{"formula": "HgSnBi", "sg": "I4mm", "xc": "mBEEF", "remark": "doubtful: it relaxed to a cell whose proportions differ from the given one's by over 8%", "enthalpy of formation [eV/atom]": 0.15}
{"formula": "Bi3O4Cl", "sg": "No. 123", "xc": "r²SCAN", "enthalpy of formation [eV/atom]": -1.37}
{"formula": "CaBi2SnO6", "sg": "No. 146", "xc": "HSE", "remark": "doubtful: it includes the strain energy of another functional's geometry", "enthalpy of formation [eV/atom]": -1.71}
{"formula": "Li2MoTe4", "sg": "No. 121", "xc": "rev-vdW-DF2", "enthalpy of formation [eV/atom]": -0.29}
{"formula": "C18H16Se2", "sg": "No. 14", "xc": "SevenNet-l3i5+D3(BJ) (machine-learned potential)", "enthalpy of formation [eV/atom]": -0.03}
{"formula": "PtCo5Al6", "sg": "Cmmm", "xc": "HSE", "remark": "doubtful", "enthalpy of formation [eV/atom]": -0.65}
{"formula": "Pt4ZrSTe9", "sg": "No. 8", "xc": "HSE", "remark": "doubtful: it includes the strain energy of another functional's geometry", "enthalpy of formation [eV/atom]": -0.60}
{"formula": "TiNiAl6", "sg": "No. 12", "case": "C2/m site ordering, fraction of unlike pairs = 83%", "xc": "BLYP", "remark": "doubtful: it includes the strain energy of another functional's geometry", "enthalpy of formation [eV/atom]": -0.26}
{"formula": "InAl3N3Sb", "sg": "No. 156", "xc": "r2SCAN+rVV10", "enthalpy of formation [eV/atom]": -1.12}
{"formula": "AgPSe2", "sg": "No. 166", "xc": "RPA@r2SCAN", "enthalpy of formation [eV/atom]": 0.09}
{"formula": "PbSeS", "sg": "No. 127", "xc": "GGA-PBEsol", "enthalpy of formation [eV/atom]": -0.33}
{"formula": "La2STeH2", "sg": "No. 164", "xc": "HSE", "enthalpy of formation [eV/atom]": -1.62}
{"formula": "Ti2PtSiGe", "sg": "No. 87", "xc": "r2SCAN+SOC", "enthalpy of formation [eV/atom]": -0.81}
{"formula": "HgZn6S7", "sg": "No. 160", "xc": "PET-MAD-S 1.6 (machine-learned potential)", "enthalpy of formation [eV/atom]": -0.89}
{"formula": "Sr3ZrTi2O9", "sg": "P-3m1", "xc": "r²SCAN", "remark": "doubtful: it includes the strain energy of another functional's geometry", "enthalpy of formation [eV/atom]": -3.52}
{"formula": "Au4Ag3In3Sn2", "sg": "R3m", "xc": "optPBE-vdW", "remark": "doubtful: it includes the strain energy of another functional's geometry", "enthalpy of formation [eV/atom]": -0.05}
{"formula": "Pb4SO3", "sg": "P-43m", "xc": "GGA-PBEsol", "enthalpy of formation [eV/atom]": -0.75}
{"formula": "Ir2CoAl4", "sg": "No. 123", "xc": "r2SCAN+rVV10", "enthalpy of formation [eV/atom]": -0.79}
{"formula": "Au3Cu2", "sg": "No. 164", "xc": "BEEF-vdW", "enthalpy of formation [eV/atom]": 0.04}
{"formula": "RbSbSeTe", "sg": "No. 160", "xc": "RPA@r2SCAN", "enthalpy of formation [eV/atom]": -0.66}
{"formula": "ReZrSe4", "sg": "No. 65", "xc": "GGA-PBEsol", "enthalpy of formation [eV/atom]": -0.49}
{"formula": "Hf3ZrS5Te3", "sg": "No. 156", "xc": "MS-PBEl", "remark": "doubtful: it includes the strain energy of another functional's geometry", "enthalpy of formation [eV/atom]": -1.27}
{"formula": "Ta3VO8", "sg": "No. 121", "xc": "HSE", "enthalpy of formation [eV/atom]": -2.62}
{"formula": "Zn2Al2Te5", "sg": "No. 164", "xc": "optB88-vdW", "remark": "doubtful: it includes the strain energy of another functional's geometry", "enthalpy of formation [eV/atom]": -0.32}